Computed values

## GaP with Be impurities at 10^17 cm⁻³, grown at 900 °C under conditions corresponding to 0 on a scale from anion-poor (0) to anion-rich (1)
VASP (PBEsol with hybrid band edges) results
base-10 logarithm of the hole concentration per cm³: 16.98
acceptor binding energy: 0.0392 eV
log10 of the compensating charge concentration in cm⁻³: 12.58
supersaturation (μ − μ_sat): -0.919 eV